Simulation summary

When gaseous CrBr⁻ (anion of: chromium monobromide) is calculated with ωB97M-V//ωB97X-D3(BJ) (remark: a ground state's spin is unsure), the ground-state spin multiplicity (2S + 1) is 7.